* Ag2YAuCl6 (space group Fm-3m): SevenNet-0 (machine-learned potential) cell volume per atom 29 Å^3/atom